First-principles data

With r²SCAN+rVV10, we obtain for one triplet O2 molecule in amorphous-phase HfO2 (at one cell's bottleneck, in a ring of 4 Hf and 4 O atoms, centred 1.64 Å from the nearest atom of the undisturbed glass, closest contact O to O 2.11 Å, at the transition state) (remark: a learned potential made the glass; bonds of the glass change; the search can miss sites where the gas takes an electron or reacts; for the intact gas, which may also react with the glass; the gas is partly an ion, which semilocal DFT favours; some of the gas's spin passes to the glass; a lower path may be missing) a total Bader charge of the molecule of -0.54 e, a fraction of the free-molecule spin retained on the molecule of 0.70, an intramolecular bond distance of 1.304 Å, a largest single-atom displacement of the glass network of 1.19 Å and a strain energy of the glass network of 1.90 eV. With r²SCAN+rVV10, we obtain for one triplet O2 molecule in amorphous-phase Al3O3N (at rest in the lowest-energy site of one cell, centered 1.72 Å from the nearest atom of the pristine glass, shortest contact O–Al 1.98 Å) (remark: a learned potential made the glass; bonds of the glass change; the search can miss sites where the gas takes an electron or reacts; the gas is partly an ion, which semilocal DFT favours; some of the gas's spin passes to the glass) a total Bader charge of the molecule of -0.58 e, a fraction of the free-molecule spin retained on the molecule of 0.73, an intramolecular bond distance of 1.293 Å, a largest single-atom displacement of the glass network of 0.68 Å, a strain energy of the glass network of 0.89 eV and a residual strain energy after gas removal of 0.06 eV. Calculations on one triplet O2 molecule in amorphous-phase Zr2Al2O7 (site of lowest insertion energy in one supercell, nearest atom of the unperturbed glass 1.71 Å from its center, tightest contact O–O 2.21 Å, thermal motion neglected) with r²SCAN+rVV10 (remark: a learned potential made the glass; the search can miss sites where the gas takes an electron or reacts; the gas is partly an ion, which semilocal DFT favours; some of the gas's spin passes to the glass) yield a total Bader charge of the molecule of -0.58 e, a fraction of the free-molecule spin retained on the molecule of 0.67, an intramolecular bond distance of 1.312 Å, a largest single-atom displacement of the glass network of 0.67 Å and a strain energy of the glass network of 0.92 eV. Calculations on one triplet O2 molecule in amorphous-phase SnO2 (guest at the saddle point, in the migration bottleneck of one glass model, centred 1.37 Å from the nearest atom before gas insertion, tightest contact O to Sn 2.18 Å) with r²SCAN+rVV10 (remark: a learned potential made the glass; bonds of the glass change; the search can miss sites where the gas takes an electron or reacts; what the saddle joins is unconfirmed; the barrier is only a lower bound for its path; the gas is partly an ion, which semilocal DFT favours; some of the gas's spin passes to the glass; a lower path may be missing) yield a total Bader charge of the molecule of -0.87 e, a fraction of the free-molecule spin retained on the molecule of 0.43, an intramolecular bond distance of 1.343 Å, a largest single-atom displacement of the glass network of 2.07 Å, a strain energy of the glass network of 5.58 eV and a residual strain energy after gas removal of 0.10 eV. Calculations on one N2 molecule in amorphous TiSi2O6 (at one cell's bottleneck, in a ring of 1 Ti, 7 Si and 8 O atoms, centred 1.7 Å from the nearest atom of the undisturbed glass, closest contact N to O 2.64 Å, at the transition state) with r²SCAN+rVV10 (remark: a learned potential made the glass) yield a total Bader charge of the molecule of -0.03 e, an intramolecular bond distance of 1.111 Å, a largest single-atom displacement of the glass network of 1.03 Å and a strain energy of the glass network of 0.40 eV. With r²SCAN+rVV10, we obtain for one N2 molecule in amorphous-phase ZrSiO4 (at one cell's bottleneck, in a ring of 2 Zr, 3 Si and 5 O atoms, centred 1.85 Å from the nearest atom of the undisturbed glass, closest contact N to O 2.26 Å, at the transition state) (remark: a learned potential made the glass) a total Bader charge of the molecule of -0.13 e, an intramolecular bond distance of 1.124 Å, a largest single-atom displacement of the glass network of 0.70 Å and a strain energy of the glass network of 1.15 eV. With r²SCAN+rVV10, we obtain for one CH4 molecule in amorphous GeSe2 (at one cell's bottleneck, centred 1.84 Å from the nearest atom of the undisturbed glass, closest contact H to Se 2.52 Å, at the transition state) (remark: a learned potential made the glass; the gas only turns or shifts at the saddle; the barrier is only a lower bound for its path; a lower path may be missing) a total Bader charge of the molecule of -0.05 e, a longest molecular bond length of 1.091 Å, a largest single-atom displacement of the glass network of 1.62 Å and a strain energy of the glass network of 0.68 eV. With r²SCAN+rVV10, we obtain for one CO2 molecule in borosilicate glass with an atomic ratio B:Si = 4:15 (modeled as Si30B8O72) (at one cell's bottleneck, in a ring of 9 Si, 1 B and 10 O atoms, centred 1.81 Å from the nearest atom of the undisturbed glass, closest contact C to O 2.49 Å, at the transition state) (remark: the glass is a bond-switching model) a total Bader charge of the molecule of -0.03 e, a longest molecular bond length of 1.168 Å, a largest single-atom displacement of the glass network of 0.76 Å and a strain energy of the glass network of 0.47 eV. With r²SCAN+rVV10, we obtain for one N2 molecule in amorphous-phase MgAl2O4 (at one cell's bottleneck, in a ring of 3 Al, 3 Mg and 6 O atoms, centred 1.55 Å from the nearest atom of the undisturbed glass, closest contact N to Mg 2.11 Å, at the transition state) (remark: a learned potential made the glass; bonds of the glass change; a lower path may be missing) a total Bader charge of the molecule of -0.24 e, an intramolecular bond distance of 1.126 Å, a largest single-atom displacement of the glass network of 1.32 Å, a strain energy of the glass network of 2.26 eV and a residual strain energy after gas removal of 0.23 eV.